At the r2SCAN+U level, tetragonal CrNbO₄ (I4₁md) shows a lead of the best altermagnetic order over the best other of -11.5 meV per magnetic atom.
According to r2SCAN+U, monoclinic Li₆Mn₂O₅F₃ (C2/m) has a lead of the best altermagnetic order over the best other of -11.3 meV per magnetic atom.
At the r2SCAN+U level, ZnNi2O4 (I41/amd) shows a lead of the best altermagnetic order over the best other of -2.4 meV per magnetic atom.
At the r2SCAN+U level, tetragonal Ti₂TcO₆ (P4̄2₁m) shows a lead of the best altermagnetic order over the best other of -0.1 meV per magnetic atom.
According to r2SCAN+U, hexagonal NiO (P6₃/mmc) has a lead of the best altermagnetic order over the best other of -50.6 meV per magnetic atom.
According to r2SCAN+U, monoclinic V₂MoO₆ (P2₁/c) has a lead of the best altermagnetic order over the best other of -10.8 meV per magnetic atom.
At the r2SCAN+U level, tetragonal Ag₂Cu₂O₃ (I4₁/amd) shows a lead of the best altermagnetic order over the best other of -11.8 meV per magnetic atom.
According to r2SCAN, InReO4 (I41md) has a lead of the best altermagnetic order over the best other of -79.6 meV per magnetic atom.